Calculated properties

[GW (G0W0@r²SCAN)] ordered Hf0.5Ti2.5N2O3 (Cm), Ge substitutional on Ti (site 2 of 5), 1 in 15: theoretical widest band gap in the vicinity of the Fermi level = 3.078 eV, theoretical electronic gap between occupied and empty levels = 3.078 eV
[r²SCAN] (1 1 0) zircon-type ytterbium orthovanadate surface, 7.4 Å film (remark: doubtful; 4f levels left out): EA = 4.91 eV
[PBEsol] ordered CaGa1.5Al0.5 (Cm): V/N = 20.8 A^3/atom
[r²SCAN] (1 1 0) IrCo2Al surface (P4/mmm), 7.4 Å film: average nearest-neighbour interatomic distance = 2.504 Å, slab thickness between the outermost nuclei = 6.051 Å, shortest nearest-neighbor distance = 2.472 Å
[PBEsol+SOC] ScCo (Pm-3m), (110) surface, 6.5 Å film (remark: doubtful): work function φ = 4.14 eV
[PET-OMat-S+D3(BJ) (machine-learned potential)] Ba3HfTi2O9 (P-3m1), Ga substitutional on Ti, 1 in 6: energy of substitution = 4.88 eV
[PBEsol] Co3Ga3Ge (R-3m): N(E) within ~0.4 eV of E_F = 0.607 states/eV per atom, spin polarisation near the Fermi level = -7.21 %, largest on-site spin moment = 0.354 μB
[r²SCAN+SOC] Pt7Cu5 (Pmm2), neutral Pt vacancy (site 5 of 5), 36-atom cell: N(E) within ~0.4 eV of E_F = 0.708 states/eV per atom